DFT results

formula	space group	system	theory	remark	result
BaSrMg2SeS3	Pmm2	-	r2SCAN+D3(BJ)	-	average high-frequency dielectric constant 4.706; mean long-wavelength refractive index 2.169
NaIBr2	No. 194	-	r2SCAN	-	average high-frequency dielectric constant 3.602; mean long-wavelength refractive index 1.898
KGaGeSe2S2	No. 5	-	r2SCAN+D3(BJ)	-	average high-frequency dielectric constant 4.984; mean long-wavelength refractive index 2.233
GaB2N2P	No. 119	-	PBEsol	doubtful	average high-frequency dielectric constant 7.709; direction-averaged lattice contribution to the thermal conductivity at 300 K 48.06 W/m·K; κL (⊥ c, 300 K) 57.44 W/m·K; lattice thermal conductivity κL along c at 300 K 29.30 W/m·K; lattice thermal conductivity (κxx + κyy + κzz)/3 at 300 K with one isotope per element 50.98 W/m·K; mean long-wavelength refractive index 2.776
Cu4Zn2Si2Se5S3	No. 1	+4.5% shear strain between [001] and [100]	PBEsol	doubtful	average high-frequency dielectric constant 8.813; mean long-wavelength refractive index 2.969
Sr2ScIn3O8	No. 8	-	PBEsol	-	average high-frequency dielectric constant 4.714; mean long-wavelength refractive index 2.171
CdAl4As4S	R3m	+1% biaxial strain in the (10-10) plane	PBEsol	doubtful	average high-frequency dielectric constant 8.966; mean long-wavelength refractive index 2.994
ZrRhSb	F-43m	-	r2SCAN	-	average high-frequency dielectric constant 15.11; mean long-wavelength refractive index 3.888; Δn (ne − no) 0.000
KNaZn2Sb2	No. 164	-	PBEsol	doubtful	average high-frequency dielectric constant 14.63; direction-averaged lattice contribution to the thermal conductivity at 300 K 1.740 W/m·K; κL (⊥ c, 300 K) 2.431 W/m·K; lattice thermal conductivity κL along c at 300 K 0.358 W/m·K; lattice thermal conductivity (κxx + κyy + κzz)/3 at 300 K with one isotope per element 1.755 W/m·K; mean long-wavelength refractive index 3.825
SrGaH5	P21	-	AK13	-	average high-frequency dielectric constant 3.166; mean long-wavelength refractive index 1.779
Ge4Se3S	No. 8	-	PBEsol	doubtful	average high-frequency dielectric constant 10.60; mean long-wavelength refractive index 3.255
RbK2P	No. 225	-	PBEsol	doubtful	average high-frequency dielectric constant 6.442; mean long-wavelength refractive index 2.538